Simulation summary

At the DFT-PBE level, ZrPdBi (space group F-43m) shows a crystal density of 9.61 g/cm³, a ΔE vs. competing phases of 134 meV per atom, a cohesive energy E<sub>c</sub> of 4.57 eV per atom and a DOS at E<sub>F</sub> of 0.77 per eV per atom.
At the DFT-r2SCAN level, O3-NaTiS<sub>2</sub> (space group R-3m) shows a crystal density of 3.03 g/cm³, a ΔE vs. competing phases of -48 meV per atom and a DOS at E<sub>F</sub> of 0.27 per eV per atom.
At the DFT-r2SCAN level, Mg<sub>6</sub>CoGe<sub>2</sub>H<sub>6</sub> (space group Immm) shows a crystal density of 3.09 g/cm³, a cohesive energy E<sub>c</sub> of 2.74 eV per atom and a DOS at E<sub>F</sub> of 0.104 per eV per atom.
According to DFT-r2SCAN, BaIn2P (space group P4/nmm) has a crystal density of 5.17 g/cm³, a ΔE vs. competing phases of 86 meV per atom, a cohesive energy E<sub>c</sub> of 3.23 eV per atom and a DOS at E<sub>F</sub> of 0.31 per eV per atom.